RPBE gives C at the asymmetric 61.9° grain boundary (1 -5 5)/(-7 -1 1) (Σ17) in bcc Mo (minimum-energy arrangement found, solute density 1.41 atoms nm⁻²) (remark: not checked against measurements) an E_seg relative to the most stable site in bulk Mo, averaged per solute atom (negative if bound) of -2.21 eV.